Simulation summary

[r²SCAN] substitutional carbon (C_O) with additional fluorine near the a-SiO2/a-InGaZnO4 heterointerface, 1.7 Å into the amorphous InGaZnO4 from interface 1 (remark: one site in one model; includes a wider rearrangement of the stack; an unsure charge correction; its depth differs with its charge; not checked against measurements): binding energy of F relative to interstitial F at 5.1 Å into the amorphous InGaZnO4, positive for bound, EF at the a-InGaZnO4 VBM = 0.32 eV, fluorine binding energy with respect to interstitial F 5.1 Å into amorphous InGaZnO4 (positive = bound), Fermi level in the middle of the amorphous InGaZnO4 band gap = 0.32 eV, fluorine binding energy with respect to interstitial F 5.1 Å into amorphous InGaZnO4 (positive = bound), Fermi level at the conduction-band minimum of amorphous InGaZnO4 = 0.32 eV